When Al₂B₄N₅P (#38) is calculated with r2SCAN+rVV10, the near-Fermi-level density of states (DOS, window half-width ≈ 0.4 eV) is 0.109 states/eV per atom.